Compound  Space group  Case  Functional  Remark  Result
chlorinated monoclinic HfO2(-111), with 2.3 terminal Cl and 6.9 bridging Cl per nm²  -  surface Hf atom (bonded to 6 O and Cl; 2.9 Å below the surface's top heavy atom; one of 3 alike)  PBEsol ΔSCF on r2SCAN+rVV10 geometries  its lab check passed, but had no case like this; its calibration, in a metal, may not carry over; less sure for a transition metal in a compound  Hf 4f7/2 core ionization energy (vacuum-level reference, calibrated using one measured peak) 22.85 eV
amorphous InGaZnO4 (cooled at 270 K/ps)  -  Ga atom (bonded to 5 O at 1.90 to 2.03 Å), defect-free, quenched sample 1  LAK on r2SCAN geometries  such values missed their lab check; a learned potential made the glass  ⁷¹Ga NMR quadrupolar coupling parameter C_Q 8.1 MHz
reaction MoCp2Cl2* + SiH3* → MoCp2Cl* + SiH3Cl* on Mo(110)  -  -  optB88-vdW//rev-vdW-DF2  this method puts whole depositions too far uphill  ΔE_r (each adsorbed species calculated separately) -2.10 eV
SiO2 glass of ordinary density modelled by the bond-switching method  -  reaction Si-O + HF → Si-F + H-O of one molecule with one Si-O bond, at one 1.63 Å bond picked as typical, with the attacked Si bonded to 4 O, and the leaving O to 2 Si at an angle of 130° to the bond  r2SCAN+rVV10  barely checked against measurements; the glass is a bond-switching model; probably about 0.2 eV too low, to judge by coupled cluster on molecules  transition state energy E_TS (referenced to the free gas and pristine glass) 1.01 eV; E_act with respect to the molecule's most favorable state next to the bond 1.53 eV
short-circuited Pt(001)/BaTiO3(001)/Pt(001) capacitor with a tetragonal P4mm film  -  17 cation planes thick, ending in TiO2, at -3% biaxial strain, fcc Pt strained to fit the film, abrupt single-domain model, planes counted from the interface that the polarization points away from  r2SCAN+rVV10  not checked against measurements  mean QTAIM charge of the cations in cation plane 7 2.27 e; mean QTAIM charge of the cations in cation plane 8 1.56 e; mean QTAIM charge of the cations in cation plane 9 2.27 e; mean QTAIM charge of the cations in cation plane 10 1.56 e; mean QTAIM charge of the cations in cation plane 11 2.27 e; mean QTAIM charge of the cations in cation plane 12 1.56 e
alumina  #167  γ-line for a rigid shift of 1/3[01-1-1] on the (01-12) plane, between atomic planes 1.35 Å apart  PBEsol on r2SCAN geometries  not checked against measurements  unstable SFE with out-of-plane relaxation only 4261 mJ/m²
Ru(0001), with a quarter layer of O in hcp hollows (2×2)  -  C atom (in C14H17Ru; bonded to 3 H and C) of the adsorbed product of the step Ru(EtCp)2 → C14H17Ru* + H* (Ru(EtCp)2 dissociates at a C-H bond of an ethyl's CH3), coverage 0.99 per nm²  RPBE ΔSCF on r2SCAN+rVV10 geometries  not checked against measurements; the product may have lower forms  core-level C 1s binding-energy shift (relative to C bonded to 3 H and C in gaseous Ru(EtCp)2, after adding the adsorbate-free surface's work function) -0.78 eV
wurtzite gallium nitride  #186  defect pair of a vacancy on the N sublattice and an interstitial H atom, charge +1, spin 1/2, about Cs symmetry, nucleus: Ga with 3 N at 1.91 to 1.95 Å, with the most spin, mean of 2 alike  r2SCAN on HSE06 geometries  this charge is never the stable one  ⁶⁹Ga quadrupolar coupling constant C_Q 49.8 MHz; integrated spin magnetization in the atom's Voronoi volume 0.216 electrons
silicon  #227  Ga substituting for Si at an intrinsic stacking fault (ISF) on (111), charge 0, with its carrier, as in a heavily doped crystal, relative to its site in the bulk  PBEsol on rescaled r2SCAN geometries (VASP)  not checked against measurements; may be wrong, to judge by measurements  E_site at d = 0.4 Å from the fault center (hexagonal layer) -0.107 eV; E_site at d = 2.8 Å from the fault center (hexagonal layer) -0.086 eV
RuO4 adsorbed on fluorinated β-Ga2O3(010), with 2.9 terminal F and 8.7 bridging F per nm²  -  coverage 0.73 per nm², intact  r2SCAN+rVV10  the surface is metastable, as it has a lower form  closest bonding distance of adsorbate O to surface Ga 2.01 angstrom; largest change in Ru-O bond length on adsorption 0.049 angstrom
amorphous Si3N4 with NH2 and NH surface densities of 4.3 and 4.3 nm⁻²  -  etch step (*N)2Si(OH)2 + H2O(g) → (*N)Si(OH)3 + *NH (H2O breaking the Si-N back bond; once the site has reacted with 1 H2O), at the Si that starts bonded to O at 1.63, O at 1.66, N at 1.75 and N at 1.79 Å, whose 1.75 Å bond breaks, 1.16 nm² cell  r2SCAN+rVV10  one patch of a glass that a learned potential made; one site of one small amorphous model; the surface is metastable, as it has a lower form  Hirshfeld atomic charge q(N) of the reacting atom at the TS -0.31 e; Hirshfeld atomic charge q(O) of the reacting atom at the TS -0.22 e; Hirshfeld atomic charge q(H) of the reacting atom at the TS 0.09 e
diamond-cubic Ge  Fd-3m  Nb on Ge's site  r2SCAN meta-GGA  -  niobium Bader net charge at a total defect charge of +1 1.14 e; niobium Bader net charge at a total defect charge of 0 1.06 e; niobium Bader net charge at a total defect charge of -1 0.98 e